First-principles data

With LAK on r2SCAN geometries, we obtain for a Ga atom (bonded to 4 O at 1.80 to 1.90 Å) (the lower in coupling of 2 such) in amorphous InGaZnO4 quenched at 270 K/ps (undefected host, quenched structure no. 7) (remark: such values missed their lab check; a learned potential made the glass) a ⁷¹Ga quadrupolar coupling constant C_Q of -17.0 MHz.